Calculated properties

1. amorphous In-Ga-O with In:Ga = 2:1, O atom (bonded to 3 In and 1 Ga; 2.50 Å from the defect) at an O vacancy holding two H (charge +2; as one H on metal and a hydroxyl; the missing O was bonded to 4 In; nearest metals In at 2.1 Å, In at 2.2 Å, In at 2.3 Å, In at 2.6 Å and In at 3.6 Å): HSE06 on r2SCAN geometries (remark: such values missed their lab check; a learned potential made the glass) C_Q(¹⁷O) 2.59 MHz